A Pd_Ru⁰ center in hexagonal Pd3Ru (space group P63/mmc) (24-atom cell) was studied in revTPSS, where its near-Fermi-level density of states (DOS, window half-width ≈ 0.4 eV) equals 1.385 states/eV per atom, its spin polarization near E_F equals 1.32 %, its cell spin magnetic moment equals 9.904 Bohr magnetons and its largest local magnetic moment (spin contribution) equals 1.323 Bohr magnetons.
A (11-20) slab of hexagonal Y2Sc2Si3 (space group P-6m2) (9.4 Å film) was studied in PET-OMat-S (machine-learned potential), where its surface energy equals 0.93 J/m^2.